First-principles data

- the reaction Si3H8* → SiH3SiH2SiH2* + H* on Si-terminated Mo5Si3(110): rev-vdW-DF2 (remark: this method missed its lab check; it probably has a faster way to split; no saddle, as the path falls straight to the products; a reactant or product has no intact minimum; further bonds break past the saddle) energy of the highest point on the proposed path relative to the gas-phase reactant -2.01 eV
- C2H2* → 2 CH* on C-precovered Rh(111) (4.0 C/nm²), 1.01 nm² of surface per periodic cell: optB88-vdW//rev-vdW-DF2 (remark: the same calculation in rev-vdW-DF2 missed its lab check on clean surfaces' barriers; the barrier may be far too high, as the top wasn't joined to the reactant; any barrier to entering the layer is left out; no saddle, as the path falls straight to the products) energy of the highest point on the proposed path relative to the gas-phase reactant -1.64 eV
- decomposition of surface-bound MoOCl4 to surface-bound MoCl4 and O on Mo(321) already carrying 10.8 O adatoms per nm², 1.11 nm² of surface per periodic cell: optB88-vdW//rev-vdW-DF2 (remark: the same calculation in rev-vdW-DF2 missed its lab check on clean surfaces' barriers; the layer rearranges into a higher form than its reference, and a lower one may exist; the barrier may be far too high, as the top wasn't joined to the reactant; no saddle, as the path falls straight to the products) energy of the highest point on the proposed path relative to the gas-phase reactant -2.71 eV
- the reaction Ru(tmm)(CO)3* → Ru(tmm)(CO)2* + CO* on Ru(0001) precovered with 7.5 H per nm², 1.59 nm² cell, tmm: trimethylenemethane: RPBE//rev-vdW-DF2 (remark: no saddle, as the path falls straight to the products) energy of the highest point on the proposed path relative to the gas-phase reactant -0.68 eV
- cleavage of bromine from surface-bound TiBr4, with TiBr3 and Br both staying adsorbed, on Al3Ti(110) terminated by aluminum: rev-vdW-DF2 (remark: this method missed its lab check; no saddle was found on the path) energy of the highest point on the proposed path relative to the gas-phase reactant -2.02 eV
- Cl2(a) → 2 Cl(a) step on a NbSi2(10-12) slab with Si termination: r2SCAN+rVV10//rev-vdW-DF2 (remark: the same calculation in rev-vdW-DF2 missed its lab check; no saddle, as the path falls straight to the products; a reactant or product has no intact minimum) energy of the highest point on the proposed path relative to the gas-phase reactant -0.74 eV
- the reaction AlH(CH3)F* → Al(CH3)F* + H* on Al/Ir-terminated IrAl(110): optB88-vdW//rev-vdW-DF2 (remark: the same calculation in rev-vdW-DF2 missed its lab check; no saddle was found on the path) energy of the highest point on the proposed path relative to the gas-phase reactant -2.85 eV
- the reaction O2* → 2 O* on Mo/N-terminated β-Mo2N(001): optB88-vdW//rev-vdW-DF2 (remark: the same calculation in rev-vdW-DF2 missed its lab check; it probably has a faster way to split; no saddle, as the path falls straight to the products; a reactant or product has no intact minimum) energy of the highest point on the proposed path relative to the gas-phase reactant -3.07 eV
- H scission step SiH3OC(CH3)(CHC(CH3)(O))* → SiH2OC(CH3)(CHC(CH3)(O))* + H* on the (111) facet of Ir: rev-vdW-DF2 (remark: this method missed its lab check; the barrier may be far too high, as the path may not begin at the reactant's lowest pose; it probably has a faster way to split; no saddle was found on the path; further bonds break past the saddle) energy of the highest point on the proposed path relative to the gas-phase reactant -0.90 eV
- cleavage of iodine from surface-bound SiI2, with SiI and I both staying adsorbed, on NiSi2(111) terminated by silicon: optB88-vdW//rev-vdW-DF2 (remark: the same calculation in rev-vdW-DF2 missed its lab check; no saddle, as the path falls straight to the products; a reactant or product has no intact minimum) energy of the highest point on the proposed path relative to the gas-phase reactant -2.14 eV
- dissociation of adsorbed HCl into adsorbed Cl and H on Hf/N-terminated HfN(100): optB88-vdW//rev-vdW-DF2 (remark: the same calculation in rev-vdW-DF2 missed its lab check; probably too high; no saddle, as the path falls straight to the products; a reactant or product has no intact minimum) energy of the highest point on the proposed path relative to the gas-phase reactant -0.48 eV
- dissociation of adsorbed O2 to 2 adsorbed O atoms on the Si termination of PtSi(011) (cell with b < a < c): rev-vdW-DF2 (remark: this method missed its lab check; it probably has a faster way to split; no saddle, as the path falls straight to the products; a reactant or product has no intact minimum) energy of the highest point on the proposed path relative to the gas-phase reactant -2.75 eV
- the reaction H2* → 2 H* on N-terminated ε-TaN(10-11): r2SCAN+rVV10//rev-vdW-DF2 (remark: the same calculation in rev-vdW-DF2 missed its lab check; it probably has a faster way to split; no saddle, as the path falls straight to the products; a reactant or product has no intact minimum) energy of the highest point on the proposed path relative to the gas-phase reactant -0.69 eV
- the reaction Zn(C2H5)2* → Zn(C2H5)* + C2H5* on Cu(111): rev-vdW-DF2 (remark: this method missed its lab check; it probably has a faster way to split; no saddle, as the path falls straight to the products; a reactant or product has no intact minimum) energy of the highest point on the proposed path relative to the gas-phase reactant -0.81 eV
- Zn(C2H5)2* → Zn(C2H5)* + C2H5* on Co(0001): r2SCAN+rVV10//rev-vdW-DF2 (remark: the same calculation in rev-vdW-DF2 missed its lab check; it probably has a faster way to split; no saddle, as the path falls straight to the products; a reactant or product has no intact minimum) energy of the highest point on the proposed path relative to the gas-phase reactant -1.56 eV
- Al(CH3)Cl2* → AlCl2* + CH3* on Ni(111): RPBE//rev-vdW-DF2 (remark: no saddle, as the path falls straight to the products) energy of the highest point on the proposed path relative to the gas-phase reactant -0.25 eV
- reaction SiHI3* → SiHI2* + I* on Si-terminated ZrSi2(021) (axes c < a < b): RPBE//rev-vdW-DF2 (remark: no saddle, as the path falls straight to the products; the top lies below the separated reactants or products) energy of the highest point on the proposed path relative to the gas-phase reactant 0.46 eV
- the reaction Al(CH3)2Br* → Al(CH3)Br* + CH3* on W(110): rev-vdW-DF2 (remark: this method missed its lab check; no saddle, as the path falls straight to the products; a reactant or product has no intact minimum) energy of the highest point on the proposed path relative to the gas-phase reactant -2.57 eV
- the reaction Br2* → 2 Br* on Si-terminated hexagonal MoSi2(10-11): optB88-vdW//rev-vdW-DF2 (remark: the same calculation in rev-vdW-DF2 missed its lab check; no saddle, as the path falls straight to the products; a reactant or product has no intact minimum) energy of the highest point on the proposed path relative to the gas-phase reactant -1.00 eV
- the reaction SiBrI3* → SiI3* + Br* on Si-terminated TiSi(210) (axes b < c < a): RPBE//rev-vdW-DF2 (remark: it probably has a faster way to split; no saddle was found on the path) energy of the highest point on the proposed path relative to the gas-phase reactant -0.63 eV
- Cl2(a) → 2 Cl(a) step on a CoSi2(111) slab with Si termination: r2SCAN+rVV10//rev-vdW-DF2 (remark: the same calculation in rev-vdW-DF2 missed its lab check; no saddle, as the path falls straight to the products; a reactant or product has no intact minimum) energy of the highest point on the proposed path relative to the gas-phase reactant -0.49 eV
- reaction Ru(Me-amd)2(CO)2* → Ru(Me-amd)2(CO)* + CO* on Ru/Si-terminated CsCl-type RuSi(110), Me-amd: N,N'-dimethylacetamidinate: RPBE//rev-vdW-DF2 (remark: no saddle, as the path falls straight to the products) energy of the highest point on the proposed path relative to the gas-phase reactant 1.62 eV
- O2(a) → 2 O(a) step on an Al3Ta(110) slab with Al termination: rev-vdW-DF2 (remark: this method missed its lab check; it probably has a faster way to split; no saddle, as the path falls straight to the products; a reactant or product has no intact minimum) energy of the highest point on the proposed path relative to the gas-phase reactant -2.88 eV
- SiBrCl3* → SiBrCl2* + Cl* on the Sc/Si-terminated ScSi(010) surface (lattice constants c < a < b): rev-vdW-DF2 (remark: this method missed its lab check; it probably has a faster way to split; no saddle, as the path falls straight to the products; a reactant or product has no intact minimum) energy of the highest point on the proposed path relative to the gas-phase reactant -0.48 eV